MgCd7Si4 (P-43m) by MS-PBEl => V/N 22 A^3/atom
Ta2O5 (Cmmm), neutral Ti interstitial, 28-atom cell by r2SCAN => maximum atomic displacement in the host lattice 1.349 Å
CuZrF6 (C2/m, No. 12) by mBEEF => net magnetization 0.1 Bohr magnetons per atom
Co2GaAl (Fm-3m, No. 225), (110) facet, 4.0 Å thick film by r2SCAN+SOC (remark: doubtful: it includes the strain energy of another functional's geometry) => γ_surf 1.9 J m-2
PdGeTe (P213, No. 198), neutral V_Pd, 24-atom supercell, referenced to the pure elements by r2SCAN+rVV10 (remark: doubtful: it includes the strain energy of another functional's geometry) => defect formation energy 2.2 eV
In5NP2As2 (Cm, No. 8), (010) facet, 8.2 Å thick film by BEEF-vdW => E_vac − E_CBM 4.5 eV
KHO (P21/c, No. 14), neutral V_O, simulation box of 24 atoms by mBEEF => calculated largest eigenvalue gap in the neighborhood of the Fermi level 4.689 eV, calculated electronic gap between occupied and empty levels 4.689 eV
Rb2TeO2F4 (C2/m, No. 12), (110) facet, 5.2 Å thick film by PBEsol => γ_surf 0.2 J m-2